Simulation summary

orthorhombic Hf₃Pt₂PdZnIn₂ (space group Amm2), (010) slab, 6.4 Å film / DFT-HSE06 / work function: 4.28 eV